Computed values

Within r²SCAN+rVV10, a 3-atom Cu cluster on α-cristobalite SiO2(101) with 2.4 OSiMe3 and 2.4 OH per nm² (lowest form found, unreacted with the surface) (remark: this method missed its lab check; an atom lies within the surface; may include a change of the surface itself) is found to have a binding energy per atom against isolated adatoms (positive if bound) of 1.23 eV and an energy to detach one atom as an isolated adatom of 1.15 eV.
Within r²SCAN+rVV10, W_3 on F-terminated TiN(111), F filling every site of the next N layer (lowest-energy structure found, unreacted with the surface) (remark: this method missed its lab check; rests on an intact structure that is metastable against reacting with the surface; an idealized termination) is found to have a binding energy per atom against isolated adatoms (positive if bound) of 2.87 eV, an energy to detach one atom as an isolated adatom of 4.76 eV, an energy per atom relative to the bulk metal of 5.26 eV and a binding energy per atom against free atoms (positive if bound) of 3.10 eV.